{"formula": "Ti₃P₂SI(0001) surface", "sg": "P3m1, trigonal", "xc": "r2SCAN+D4", "E_surf [J m⁻²]": 0.22}
{"formula": "Sr₄CdSn₁₁O₁₆(11̄0) surface", "sg": "P1, triclinic", "xc": "r²SCAN", "E_surf [J m⁻²]": 0.38}
{"formula": "Zr₃SnO₈(112) surface", "sg": "P4̄m2, tetragonal", "xc": "r²SCAN", "E_surf [J m⁻²]": 1.35}
{"formula": "LuI₂(011̄2) surface", "sg": "P3̄m1, trigonal", "xc": "r2SCAN+D4", "remark": "perhaps lowered by a distortion", "E_surf [J m⁻²]": 0.23}